| Formula | System | Method | Remark | Result |
|---|---|---|---|---|
| SiO₂(101) (α-cristobalite, OSiMe3: 2.4 nm⁻², OH: 2.4 nm⁻²) | C atom (in a molecule with no bond to the surface; bonded to 2 H and 2 C) of intact adsorbed (3-aminopropyl)triethoxysilane, coverage 0.61 per nm² | HSE06 ΔSCF on r²SCAN+rVV10 geometries | not checked against measurements; one of several forms of this termination | core-level C 1s binding-energy shift (relative to C bonded to 2 H and 2 C in gaseous APTES) -0.48 eV |
| OH-terminated m-HfO₂(001) (7.6 bridging OH nm⁻²) | C atom (in C4HF6; bonded to 2 F and C) of reacted hexafluorobutadiene (turned into C4HF6 (with H from the slab, on Hf and O)), coverage 0.95 per nm² | PBEsol ΔSCF on r²SCAN+rVV10 geometries | not checked against measurements; other products may be lower; less sure, as electrons probably drifted into a level that the hole pulls down | C 1s core-level shift (CLS) from the line of C with bonds to 2 F and to C in gas-phase C₄F₆ -0.75 eV |